Relaxed structures from a DFT study of Ge at the Σ3 (110) twist grain boundary in bcc Mo

They can include metastable forms and reference structures, such as a clean host or a free molecule. Learned potentials proposed many of the starting structures, and made any amorphous part.

A periodic cell (1 Ge and 155 Mo atoms), relaxed in r2SCAN with the first 24 atoms held:
156
Lattice="7.7178 5.4573 0 -7.7178 5.4573 0 -1.2939 -1.0299 29.1011" pbc="T T T"
Mo -3.859 4.106 0.008
Mo 3.859 4.106 0.008
Mo -3.859 6.834 0.008
Mo 3.859 6.834 0.008
Mo -1.278 2.285 0.075
Mo 1.276 3.164 0.08
Mo -1.278 5.014 0.075
Mo 6.44 5.014 0.075
Mo -6.442 5.892 0.08
Mo 1.276 5.893 0.08
Mo -1.278 7.742 0.075
Mo 1.276 8.621 0.08
Mo -3.873 1.317 26.81
Mo 1.288 2.204 26.816
Mo -3.873 4.046 26.81
Mo 3.845 4.046 26.81
Mo -6.43 4.932 26.816
Mo 1.288 4.933 26.816
Mo -3.873 6.774 26.81
Mo 1.288 7.661 26.816
Mo -1.293 0.379 26.88
Mo -1.293 3.108 26.88
Mo -1.293 5.836 26.88
Mo -1.293 8.565 26.88
Mo -0.001 1.371 2.288
Mo 2.573 2.286 2.273
Mo -2.575 3.19 2.274
Mo -0.002 4.099 2.286
Mo -5.145 5.014 2.273
Mo 2.573 5.014 2.273
Mo -2.576 5.918 2.274
Mo 5.142 5.919 2.274
Mo -0.001 6.828 2.286
Mo 2.573 7.743 2.274
Mo -2.575 8.648 2.274
Mo -0.002 9.557 2.286
Mo -1.29 2.294 4.502
Mo 1.285 3.198 4.503
Mo -3.861 4.109 4.497
Mo 3.856 4.11 4.498
Mo -1.29 5.023 4.503
Mo 6.427 5.022 4.504
Mo -6.433 5.926 4.502
Mo 1.285 5.926 4.501
Mo -3.861 6.838 4.497
Mo 3.856 6.838 4.497
Mo -1.29 7.752 4.502
Mo 1.285 8.655 4.502
Mo -0.005 1.39 6.733
Mo 2.571 2.298 6.734
Mo -2.581 3.21 6.733
Mo -0.005 4.119 6.732
Mo -5.147 5.027 6.735
Mo 2.571 5.029 6.734
Mo -2.579 5.941 6.729
Mo 5.138 5.939 6.732
Mo -0.005 6.848 6.735
Mo 2.569 7.754 6.732
Mo -2.581 8.667 6.731
Mo -0.005 9.576 6.733
Mo -1.292 2.309 8.965
Mo 1.281 3.216 8.957
Mo -3.866 4.125 8.96
Mo 3.853 4.127 8.968
Mo -1.296 5.038 8.964
Mo 6.425 5.039 8.963
Mo -6.437 5.943 8.961
Mo 1.281 5.943 8.96
Mo -3.867 6.855 8.97
Mo 3.853 6.858 8.97
Mo -1.293 7.77 8.964
Mo 1.282 8.675 8.964
Mo -0.006 1.412 11.167
Mo 2.566 2.313 11.185
Mo -2.584 3.219 11.194
Mo -0.012 4.137 11.176
Mo -5.153 5.044 11.197
Mo 2.562 5.042 11.189
Mo -2.584 5.951 11.186
Mo 5.137 5.954 11.194
Mo -0.008 6.869 11.177
Mo 2.564 7.771 11.191
Mo -2.576 8.687 11.196
Mo -0.006 9.602 11.188
Mo -1.271 2.344 13.403
Mo 1.273 3.239 13.377
Mo -3.869 4.108 13.443
Mo 3.848 4.108 13.435
Mo -1.288 5.078 13.378
Mo 6.427 5.095 13.404
Mo -6.448 5.971 13.408
Mo 1.268 5.954 13.39
Mo -3.866 6.843 13.437
Mo 3.842 6.836 13.444
Mo -1.29 7.803 13.384
Mo 1.265 8.686 13.396
Ge -0.022 1.29 15.681
Mo -2.608 2.173 15.743
Mo 2.536 3.039 15.737
Mo -0.014 4.031 15.685
Mo -2.602 4.904 15.737
Mo 5.117 4.884 15.739
Mo 2.562 5.787 15.747
Mo -0.018 6.749 15.685
Mo -2.603 7.624 15.735
Mo -0.023 9.464 15.695
Mo -5.153 3.041 15.755
Mo -5.145 5.768 15.759
Mo -1.294 3.068 17.927
Mo 3.84 3.986 17.948
Mo -6.457 4.914 17.935
Mo 1.261 4.911 17.939
Mo -1.306 5.816 17.94
Mo 1.268 7.631 17.944
Mo -1.299 8.53 17.941
Mo -1.313 0.353 17.955
Mo 1.274 2.172 17.958
Mo -3.873 3.984 17.953
Mo -3.871 6.714 17.956
Mo 3.837 6.715 17.957
Mo -0.016 1.271 20.166
Mo -2.587 2.186 20.168
Mo -5.166 3.095 20.155
Mo 2.556 3.09 20.161
Mo -0.015 4.002 20.157
Mo -2.578 4.904 20.155
Mo 5.131 4.91 20.164
Mo -5.157 5.814 20.166
Mo 2.559 5.817 20.163
Mo -0.017 6.729 20.159
Mo -2.587 7.643 20.164
Mo -0.018 9.458 20.158
Mo -1.297 0.372 22.399
Mo -3.868 1.283 22.387
Mo 1.27 2.187 22.394
Mo -1.298 3.1 22.399
Mo -3.87 4.013 22.395
Mo 3.847 4.013 22.401
Mo -6.447 4.916 22.395
Mo 1.272 4.914 22.392
Mo -1.298 5.828 22.397
Mo -3.871 6.742 22.388
Mo 1.271 7.646 22.393
Mo -1.299 8.559 22.396
Mo -0.011 1.294 24.616
Mo -2.58 2.196 24.618
Mo -5.155 3.11 24.603
Mo 2.563 3.111 24.604
Mo -7.728 4.023 24.619
Mo -0.012 4.023 24.618
Mo -2.58 4.926 24.615
Mo 5.138 4.924 24.615
Mo -5.155 5.841 24.606
Mo 2.56 5.843 24.61
Mo -0.011 6.751 24.616
Mo -2.577 7.651 24.62

A periodic cell (1 Ge and 155 Mo atoms), relaxed in r2SCAN with the first 24 atoms held:
156
Lattice="7.7178 5.4573 0 -7.7178 5.4573 0 -1.2939 -1.0299 29.1011" pbc="T T T"
Mo -3.859 4.106 0.008
Mo 3.859 4.106 0.008
Mo -3.859 6.834 0.008
Mo 3.859 6.834 0.008
Mo -1.278 2.285 0.075
Mo 1.276 3.164 0.08
Mo -1.278 5.014 0.075
Mo 6.44 5.014 0.075
Mo -6.442 5.892 0.08
Mo 1.276 5.893 0.08
Mo -1.278 7.742 0.075
Mo 1.276 8.621 0.08
Mo -3.873 1.317 26.81
Mo 1.288 2.204 26.816
Mo -3.873 4.046 26.81
Mo 3.845 4.046 26.81
Mo -6.43 4.932 26.816
Mo 1.288 4.933 26.816
Mo -3.873 6.774 26.81
Mo 1.288 7.661 26.816
Mo -1.293 0.379 26.88
Mo -1.293 3.108 26.88
Mo -1.293 5.836 26.88
Mo -1.293 8.565 26.88
Mo 0 1.361 2.289
Mo 2.575 2.276 2.274
Mo -2.575 3.181 2.276
Mo 0 4.09 2.287
Mo -5.142 5.004 2.276
Mo 2.575 5.005 2.276
Mo -2.572 5.911 2.269
Mo 5.143 5.909 2.274
Mo 0 6.819 2.289
Mo 2.572 7.732 2.269
Mo -2.575 8.637 2.275
Mo 0 9.548 2.287
Mo -1.287 2.275 4.504
Mo 1.287 3.18 4.503
Mo -3.859 4.092 4.486
Mo 3.858 4.092 4.498
Mo -1.289 5.002 4.507
Mo 6.43 5.004 4.504
Mo -6.431 5.91 4.503
Mo 1.288 5.908 4.503
Mo -3.861 6.821 4.502
Mo 3.86 6.821 4.503
Mo -1.289 7.734 4.504
Mo 1.288 8.639 4.505
Mo -0.001 1.363 6.729
Mo 2.575 2.276 6.731
Mo -2.577 3.186 6.739
Mo -0.002 4.093 6.73
Mo -5.143 4.999 6.74
Mo 2.568 4.992 6.744
Mo -2.579 5.91 6.732
Mo 5.14 5.908 6.729
Mo -0.001 6.821 6.731
Mo 2.576 7.731 6.734
Mo -2.571 8.65 6.742
Mo -0.001 9.549 6.729
Mo -1.307 2.276 8.937
Mo -6.415 5.909 8.936
Mo 1.277 3.167 8.984
Mo -3.861 4.092 8.966
Mo 3.857 4.092 8.96
Mo -1.29 5.014 8.959
Mo 6.436 5.018 8.984
Mo 1.287 5.912 8.959
Mo -3.855 6.82 8.962
Mo 3.851 6.821 8.961
Mo -1.291 7.73 8.959
Mo 1.286 8.629 8.958
Ge -0.002 1.365 11.182
Mo 2.598 2.283 11.178
Mo -2.57 3.175 11.183
Mo -0.015 4.115 11.166
Mo -5.154 5.009 11.184
Mo 2.573 5.011 11.187
Mo -2.576 5.916 11.189
Mo 5.116 5.899 11.179
Mo -0.002 6.823 11.174
Mo 2.571 7.725 11.189
Mo -2.579 8.63 11.187
Mo 0.01 9.531 11.165
Mo 1.256 3.133 13.341
Mo 6.458 5.058 13.335
Mo -1.302 2.298 13.395
Mo -1.276 5.028 13.376
Mo -6.421 5.898 13.399
Mo 1.277 5.896 13.388
Mo -3.854 6.804 13.449
Mo -1.281 7.755 13.384
Mo 1.274 8.623 13.382
Mo -3.862 4.078 13.458
Mo 3.855 4.078 13.457
Mo 3.849 6.81 13.45
Mo -0.002 1.313 15.68
Mo -2.587 2.225 15.742
Mo -5.145 3.104 15.747
Mo 2.566 3.11 15.723
Mo -0.002 4.037 15.673
Mo -2.581 4.944 15.738
Mo 5.145 4.94 15.714
Mo -5.14 5.825 15.747
Mo -0.004 6.771 15.678
Mo -2.592 7.67 15.748
Mo -0.005 9.506 15.674
Mo 2.583 5.837 15.755
Mo -1.292 0.39 17.934
Mo 1.283 2.213 17.933
Mo -1.287 3.116 17.94
Mo 3.856 4.028 17.946
Mo -6.44 4.944 17.94
Mo 1.279 4.941 17.937
Mo -1.288 5.845 17.939
Mo 1.278 7.673 17.94
Mo -1.288 8.577 17.937
Mo -3.862 4.028 17.951
Mo -3.861 6.76 17.951
Mo 3.856 6.752 17.95
Mo -0.005 1.301 20.155
Mo -2.574 2.214 20.163
Mo -5.151 3.117 20.161
Mo 2.566 3.118 20.161
Mo -0.004 4.03 20.155
Mo -2.574 4.942 20.162
Mo 5.144 4.941 20.162
Mo -5.151 5.846 20.162
Mo 2.567 5.846 20.16
Mo -0.006 6.759 20.155
Mo -2.575 7.671 20.16
Mo -0.007 9.488 20.155
Mo -1.291 0.391 22.399
Mo -3.863 1.303 22.393
Mo 1.278 2.208 22.392
Mo -1.291 3.119 22.399
Mo -3.863 4.033 22.393
Mo 3.855 4.032 22.391
Mo -6.44 4.936 22.392
Mo 1.278 4.936 22.392
Mo -1.291 5.849 22.398
Mo -3.863 6.762 22.393
Mo 1.278 7.665 22.392
Mo -1.291 8.577 22.399
Mo -0.008 1.304 24.617
Mo -2.576 2.207 24.616
Mo -5.152 3.122 24.605
Mo 2.566 3.122 24.606
Mo -7.725 4.032 24.616
Mo -0.008 4.032 24.616
Mo -2.576 4.936 24.616
Mo 5.142 4.936 24.616
Mo -5.152 5.851 24.605
Mo 2.566 5.85 24.605
Mo -0.008 6.761 24.616
Mo -2.576 7.665 24.616

A slab (1 Ge and 155 Mo atoms), relaxed in r2SCAN with the first 24 atoms held:
156
Lattice="7.7178 5.4573 0 -7.7178 5.4573 0 0 0 39.62" pbc="T T F"
Mo 1.286 2.173 17.513
Mo -3.873 4.019 17.513
Mo 3.845 4.019 17.513
Mo -6.432 4.901 17.513
Mo 1.286 4.902 17.513
Mo -3.873 6.747 17.513
Mo 3.845 6.748 17.513
Mo 1.286 7.63 17.513
Mo -1.294 3.096 17.575
Mo -1.294 5.824 17.575
Mo 6.424 5.825 17.575
Mo -1.294 8.553 17.575
Mo 2.565 3.096 19.814
Mo -5.153 5.824 19.814
Mo 2.565 5.825 19.814
Mo 2.565 8.553 19.814
Mo -0.017 2.171 19.882
Mo -2.57 4.021 19.882
Mo 5.148 4.021 19.882
Mo -0.017 4.9 19.882
Mo -2.57 6.75 19.882
Mo 5.148 6.75 19.882
Mo -0.017 7.628 19.882
Mo -0.017 10.357 19.882
Mo -0.013 1.278 6.501
Mo -2.585 2.184 6.5
Mo 2.56 3.096 6.501
Mo -0.013 4.007 6.5
Mo -2.585 4.913 6.501
Mo 5.133 4.913 6.5
Mo -5.158 5.824 6.501
Mo 2.559 5.824 6.501
Mo -0.013 6.735 6.5
Mo -2.585 7.642 6.5
Mo 2.559 8.553 6.501
Mo -0.014 9.464 6.5
Mo 1.274 2.186 8.619
Mo -1.298 3.096 8.621
Mo -3.871 4.005 8.619
Mo 3.847 4.005 8.619
Mo -6.443 4.915 8.619
Mo 1.274 4.915 8.619
Mo -1.298 5.825 8.621
Mo 6.42 5.824 8.621
Mo -3.871 6.734 8.619
Mo 3.847 6.734 8.619
Mo 1.274 7.644 8.619
Mo -1.298 8.553 8.621
Mo -0.012 1.276 10.858
Mo -2.582 2.187 10.858
Mo 2.562 3.096 10.859
Mo -0.012 4.005 10.858
Mo -2.582 4.915 10.858
Mo 5.135 4.915 10.858
Mo -5.156 5.825 10.859
Mo 2.562 5.825 10.859
Mo -0.012 6.734 10.858
Mo -2.582 7.644 10.858
Mo 2.562 8.553 10.859
Mo -0.012 9.463 10.858
Mo 1.275 2.183 13.091
Mo -1.296 3.096 13.097
Mo -3.867 4.008 13.09
Mo 3.851 4.008 13.091
Mo -6.443 4.912 13.091
Mo 1.275 4.912 13.091
Mo -1.296 5.825 13.097
Mo 6.422 5.824 13.097
Mo -3.867 6.737 13.091
Mo 3.851 6.737 13.091
Mo 1.275 7.641 13.091
Mo -1.296 8.553 13.097
Mo -0.01 1.279 15.316
Mo -2.579 2.184 15.316
Mo 2.564 3.096 15.305
Mo -0.01 4.008 15.316
Mo -2.579 4.913 15.316
Mo 5.138 4.913 15.316
Mo -5.154 5.824 15.305
Mo 2.564 5.824 15.304
Mo -0.01 6.736 15.316
Mo -2.579 7.641 15.316
Mo 2.564 8.553 15.305
Mo -0.01 9.465 15.316
Mo 1.279 1.281 22.076
Mo -1.296 3.097 22.086
Mo 1.279 4.008 22.08
Mo -3.87 4.914 22.075
Mo 3.849 4.915 22.075
Mo -1.296 5.825 22.092
Mo 6.422 5.826 22.093
Mo 1.279 6.738 22.078
Mo -3.871 7.643 22.081
Mo 3.847 7.643 22.08
Mo -1.297 8.553 22.087
Mo 1.279 9.467 22.081
Mo -0.009 2.186 24.308
Mo 2.563 3.102 24.293
Mo -2.586 4.01 24.308
Mo 5.132 4.01 24.31
Mo -0.01 4.914 24.305
Mo -5.158 5.828 24.302
Mo 2.56 5.826 24.302
Mo -2.586 6.74 24.306
Mo 5.132 6.739 24.306
Mo -0.009 7.644 24.308
Mo 2.561 8.556 24.299
Mo -0.013 10.368 24.299
Mo 1.274 1.28 26.522
Mo -1.302 3.101 26.535
Mo 1.273 4.006 26.541
Mo -3.872 4.917 26.535
Mo 3.842 4.918 26.535
Mo -1.3 5.828 26.536
Mo 6.42 5.83 26.54
Mo 1.274 6.737 26.532
Mo -3.876 7.645 26.539
Mo 3.844 7.648 26.535
Mo -1.299 8.557 26.535
Mo 1.275 9.467 26.541
Mo -0.015 2.187 28.77
Mo 2.554 3.097 28.764
Mo -2.587 4.01 28.752
Mo 5.13 4.01 28.764
Mo -0.014 4.923 28.758
Mo -5.162 5.831 28.768
Mo 2.562 5.836 28.773
Mo -2.589 6.741 28.76
Mo 5.131 6.736 28.76
Mo -0.021 7.641 28.775
Mo 2.555 8.553 28.756
Mo -0.012 10.38 28.765
Mo 1.269 1.282 31.023
Mo -1.287 3.094 30.968
Mo 1.277 4.019 31.005
Mo -3.893 4.927 30.969
Mo 3.844 4.92 31.009
Mo -1.321 5.803 31.02
Mo 6.408 5.819 31.012
Mo 1.269 6.739 31.001
Mo -3.869 7.658 31.012
Mo 3.859 7.675 31.02
Mo -1.305 8.557 31.008
Mo 1.262 9.459 31.005
Mo -0.018 2.196 33.127
Mo 2.566 3.12 33.126
Mo -0.003 4.949 33.112
Mo -5.161 5.825 33.127
Mo 2.546 5.812 33.142
Mo -2.581 6.747 33.104
Mo 5.117 6.735 33.103
Mo -0.011 7.667 33.142
Mo 2.539 8.53 33.112
Mo -0.031 10.359 33.126
Mo 5.126 4.013 33.156
Ge -2.591 4.012 33.31

A slab (1 Ge and 156 Mo atoms), relaxed in r2SCAN with the first 24 atoms held:
157
Lattice="7.7178 5.4573 0 -7.7178 5.4573 0 0 0 39.62" pbc="T T F"
Mo 1.286 2.173 17.513
Mo -3.873 4.019 17.513
Mo 3.845 4.019 17.513
Mo -6.432 4.901 17.513
Mo 1.286 4.902 17.513
Mo -3.873 6.747 17.513
Mo 3.845 6.748 17.513
Mo 1.286 7.63 17.513
Mo -1.294 3.096 17.575
Mo -1.294 5.824 17.575
Mo 6.424 5.825 17.575
Mo -1.294 8.553 17.575
Mo 2.565 3.096 19.814
Mo -5.153 5.824 19.814
Mo 2.565 5.825 19.814
Mo 2.565 8.553 19.814
Mo -0.017 2.171 19.882
Mo -2.57 4.021 19.882
Mo 5.148 4.021 19.882
Mo -0.017 4.9 19.882
Mo -2.57 6.75 19.882
Mo 5.148 6.75 19.882
Mo -0.017 7.628 19.882
Mo -0.017 10.357 19.882
Mo -0.008 1.277 6.5
Mo -2.58 2.184 6.501
Mo 2.565 3.095 6.501
Mo -0.008 4.006 6.501
Mo -2.58 4.912 6.501
Mo 5.138 4.912 6.501
Mo -5.153 5.823 6.501
Mo 2.565 5.823 6.501
Mo -0.008 6.735 6.501
Mo -2.58 7.641 6.501
Mo 2.565 8.552 6.501
Mo -0.008 9.463 6.5
Mo 1.279 2.185 8.619
Mo -1.294 3.095 8.621
Mo -3.866 4.004 8.619
Mo 3.851 4.004 8.619
Mo -6.439 4.914 8.619
Mo 1.278 4.914 8.619
Mo -1.294 5.824 8.621
Mo 6.424 5.824 8.621
Mo -3.866 6.733 8.619
Mo 3.851 6.733 8.619
Mo 1.279 7.643 8.619
Mo -1.294 8.552 8.621
Mo -0.009 1.276 10.858
Mo -2.579 2.186 10.858
Mo 2.565 3.095 10.859
Mo -0.009 4.004 10.858
Mo -2.579 4.915 10.858
Mo 5.139 4.915 10.858
Mo -5.153 5.824 10.859
Mo 2.565 5.824 10.859
Mo -0.009 6.733 10.858
Mo -2.579 7.643 10.858
Mo 2.565 8.553 10.859
Mo -0.009 9.462 10.858
Mo 1.277 2.183 13.091
Mo -1.294 3.095 13.097
Mo -3.865 4.008 13.091
Mo 3.853 4.008 13.091
Mo -6.441 4.912 13.091
Mo 1.277 4.912 13.091
Mo -1.294 5.824 13.097
Mo 6.424 5.824 13.097
Mo -3.865 6.737 13.091
Mo 3.853 6.737 13.091
Mo 1.277 7.64 13.091
Mo -1.294 8.553 13.097
Mo -0.009 1.279 15.316
Mo -2.578 2.184 15.316
Mo 2.565 3.096 15.305
Mo -0.009 4.008 15.316
Mo -2.578 4.912 15.316
Mo 5.14 4.912 15.316
Mo -5.153 5.824 15.304
Mo 2.565 5.824 15.305
Mo -0.009 6.736 15.316
Mo -2.578 7.641 15.316
Mo 2.565 8.553 15.305
Mo -0.009 9.465 15.316
Mo 1.281 1.28 22.079
Mo -1.294 3.096 22.089
Mo 1.281 4.008 22.079
Mo -3.868 4.913 22.078
Mo 3.849 4.913 22.078
Mo -1.293 5.825 22.09
Mo 6.424 5.824 22.089
Mo 1.281 6.737 22.078
Mo -3.868 7.642 22.077
Mo 3.85 7.641 22.078
Mo -1.293 8.553 22.091
Mo 1.281 9.466 22.078
Mo -0.006 2.183 24.305
Mo 2.565 3.097 24.301
Mo -2.581 4.009 24.304
Mo 5.135 4.008 24.306
Mo -0.006 4.913 24.304
Mo -5.152 5.826 24.3
Mo 2.565 5.825 24.298
Mo -2.581 6.737 24.307
Mo 5.136 6.737 24.306
Mo -0.006 7.642 24.305
Mo 2.565 8.554 24.3
Mo -0.006 10.37 24.307
Mo 1.281 1.275 26.537
Mo -1.292 3.099 26.535
Mo 1.283 4.003 26.532
Mo -3.869 4.917 26.537
Mo 3.851 4.915 26.537
Mo -1.297 5.827 26.533
Mo 6.424 5.823 26.535
Mo 1.278 6.731 26.535
Mo -3.868 7.645 26.536
Mo 3.85 7.645 26.531
Mo -1.295 8.555 26.537
Mo 1.28 9.465 26.534
Mo -0.011 2.178 28.762
Mo 2.564 3.095 28.764
Mo -2.585 4.003 28.759
Mo 5.137 4.005 28.769
Mo -0.008 4.915 28.768
Mo -5.152 5.826 28.767
Mo 2.57 5.829 28.757
Mo -2.579 6.737 28.765
Mo 5.138 6.735 28.763
Mo -0.005 7.652 28.762
Mo 2.565 8.554 28.762
Mo -0.008 10.373 28.765
Mo 1.272 1.278 31.014
Mo -1.3 3.086 31.006
Mo 1.268 4.013 30.983
Mo -3.862 4.914 31.009
Mo 3.847 4.917 31.009
Mo -1.283 5.818 30.982
Mo 6.417 5.811 31.01
Mo 1.284 6.745 31.006
Mo -3.866 7.644 31.011
Mo 3.851 7.644 31
Mo -1.287 8.554 31.013
Mo 1.285 9.478 31.01
Mo -0.02 2.174 33.133
Mo 2.504 3.144 33.144
Mo -2.586 3.99 33.133
Mo -0.007 4.915 33.096
Mo 2.57 5.843 33.133
Mo -2.519 6.688 33.143
Mo 5.129 6.716 33.132
Mo 0.005 7.657 33.133
Mo 2.572 8.574 33.132
Mo -0.008 10.372 33.145
Mo 5.128 3.995 33.212
Mo -5.144 5.836 33.214
Ge -3.869 7.64 35.015
